At the r2SCAN meta-GGA level, Si on Hf's site next to Si on Hf's site in HfZrO4 [Pc] (polar orthorhombic phase, Hf and Zr in alternate (001) planes, charge 0) shows a Bader charge of O (one atom 1.1 Å from the defect's centre) of -1.43 e, a Bader charge of O (one atom 1.7 Å from the defect's centre) of -1.43 e, a Bader charge of O (one atom 2.1 Å from the defect's centre) of -1.45 e, a Bader charge of O (one atom 2.4 Å from the defect's centre) of -1.40 e, a Bader charge of O (mean over 3 atoms 2.7 Å from the defect's centre) of -1.47 e and a Bader charge of O (one atom 2.9 Å from the defect's centre) of -1.32 e.

At the r2SCAN meta-GGA level, tungsten diffusion via vacancies in metallic rhodium [Fm-3m] (on Rh's site, paired with a vacancy of Rh) (remark: not checked against measurements) shows a migration barrier (in all three dimensions) of 2.27 eV, a top of the highest hop in which the guest moves (above the lowest guest-vacancy pair) of 2.27 eV and a solute-vacancy binding energy (positive if they attract) of -0.06 eV.

At the scalar-relativistic r²SCAN level, the Mo + Ag system (two neutral atoms in free space) (lowest electronic state found, the interaction energy over the bare nuclei's repulsion) (remark: not checked against measurements) shows a screening function (0.3 Å apart) of 0.122, a screening function (0.35 Å apart) of 0.0978, a screening function (0.4 Å apart) of 0.0770, a screening function (0.45 Å apart) of 0.0614, a screening function (0.5 Å apart) of 0.0501 and a screening function (0.6 Å apart) of 0.0344.

According to r²SCAN with semicore states, a Ga atom (bonded to 4 O at 1.81 to 1.89 Å) in a-InGaZnO4 model prepared by cooling at 3 K/ps (defect-free, quenched sample 4) (remark: such values missed their lab check; a learned potential made the glass) has a quadrupole coupling C_Q of ⁷¹Ga of 16.0 MHz.

According to r2SCAN meta-GGA, an Ir_Ga center in gallium mononitride (net spin 1 μB at charge +1 and 2 μB at charge 0) (remark: from an extrapolated curve; such barriers missed their lab check, and real ones can be far lower) has a classical capture barrier from the configuration-coordinate curves (hole capture at charge 0) of 0.43 eV.

According to HSE06 (partly with r²SCAN force constants) + T-matrix and Boltzmann transport, an O_Si center in elemental silicon (charge -1, 1 unpaired electron, O relaxed off the site, like an interstitial beside a vacancy, no free-carrier scattering, 1e20 defects/cm³) (remark: the same calculation in r2SCAN missed its lab check on dopants that give free carriers; leaves out scattering by the defect's spin or reorientation; from a small supercell, whose images affect the defect strongly) has a lattice thermal conductivity at 200 K of 94.1 W/(m K), a lattice thermal conductivity at 400 K of 53.2 W/(m K) and a lattice thermal conductivity at 600 K of 38.8 W/(m K).

At the r2SCAN meta-GGA level, TaN [Fm-3m] (in tension along [111], other stresses relaxed) (remark: in r2SCAN the structure is unstable, or nearly so, even before it's strained) shows a transverse strain (along [1-10], at 15% tensile strain) of -5.6 %, a transverse strain (along [1-10], at 17.5% tensile strain) of -6.2 %, a transverse strain (along [1-10], at 20% tensile strain) of -6.7 %, a transverse strain (along [1-10], at 22.5% tensile strain) of -7.1 %, a transverse strain (along [1-10], at 25% tensile strain) of -7.4 % and a transverse strain (along [1-10], at 27.5% tensile strain) of -7.6 %.

According to r²SCAN+rVV10, the reaction Si-O + NH3 → Si-NH2 + H-O of one molecule with one Si-O bond in amorphous SiO2 (at one 1.65 Å bond picked for a low transition state and for a low product, with the attacked Si bonded to 4 O, and the leaving O to 2 Si at an angle of 157° to the bond, at the transition state) (remark: a learned potential made the glass) has an imaginary wavenumber with the rest of the glass held still of 100 cm-1, a distance from the attacked Si to the leaving O of 2.44 Å, a distance from the attacked Si to the molecule's N of 1.84 Å, a distance from the molecule's N to the transferred H of 1.06 Å and a distance from the leaving O to the transferred H of 1.63 Å.

According to r²SCAN+rVV10, zinc blende GaN with Ca on 16.7% of the cation sites and Hf on 16.7% of the cation sites (stress-free, one quasi-random Ga32Ca8Hf8N48 cell) has an effective coordination number of N of 3.6 and a mean bond length of N of 1.996 Å.

At the r²SCAN+rVV10 level, the reaction N-Hf(NH2)2(NMe2)* + NH3 → N-Hf(NH2)3* + HNMe2 (co-reactant's ligand exchange; following N-H* + Hf(NMe2)4 → N-Hf(NMe2)3* + HNMe2 and then N-Hf(NMe2)3* + NH3 → N-Hf(NH2)(NMe2)2* + HNMe2 and then N-Hf(NH2)(NMe2)2* + NH3 → N-Hf(NH2)2(NMe2)* + HNMe2; the grafted Hf is bonded to one N, one NH and one NH2 of the surface) on β-Si3N4(0001) terminated with 6.0 NH2 and 6.0 NH groups per nm² (1.50 nm² cell) (remark: this method missed its lab check on barriers) shows an activation barrier (from the adsorbed state) of 0.88 eV, a transition-state energy (relative to the separated reactants) of 0.15 eV, a reverse barrier (from the adsorbed products) of 0.64 eV and an overall barrier (largest rise from any state to a later one, desorption included) of 1.05 eV.

According to r²SCAN+rVV10, Hf(MeCp)2Me(OMe) adsorbed on bare Cu(111) (coverage 0.67 per nm², intact) (remark: this method missed its lab check) has an adsorption energy (negative if bound) of -1.19 eV.

At the HSE06 hybrid DFT level, an added N atom (bonded to 3 Al at 1.85 to 1.91 Å and 1 Zn at 2.04 Å; 2.4 Å into the amorphous Al2O3 from the interface) at an O vacancy with 2 N in place of 2 O beside it (charge 0; 1.3 Å into the amorphous Al2O3 from the interface) in a stack of amorphous Al2O3 on amorphous InGaZn4O7 (remark: one small model of the interface; includes a wider rearrangement of the stack; atoms move off their sites) shows an intrinsic-atomic-orbital (IAO) charge of N (ground state) of -1.22 e.

According to ωB97M-V//ωB97X-D3(BJ), gaseous WH3⁺ (rearranged, cation of: tungsten trihydride) (remark: a ground state's spin is unsure) has a ground-state spin multiplicity of 5.

According to r2SCAN meta-GGA, an additional indium atom in an amorphous SiOCN matrix containing 11% hydrogen (charge 0, mean over cells' lowest sites) (remark: not checked against measurements; the glass is a bond-switching model) has a solution energy (against bulk In) of 1.54 eV and a solution energy (against a free In atom) of -0.86 eV.

According to HISS + one-dimensional multiphonon theory with HSE06 coupling, C on Ge's site next to interstitial H in diamond-cubic Ge [Fd-3m] (net spin 1 μB at charge 0 and 0 μB at charge -1, in a metastable form at charge -1) (remark: such values missed their lab check badly, and real capture can be far faster) has a direct multiphonon capture cross-section at 300 K (electron capture at charge 0) of 4.7e-14 cm².

According to r²SCAN+rVV10, single Zn atom on freestanding pristine monolayer PtSe2 in the 1T phase (where it lands, in a periodic sheet of 48 atoms) has a highest filled level relative to the vacuum (on the atom's side) of -5.28 eV and a lowest empty level relative to the vacuum (on the atom's side) of -4.15 eV.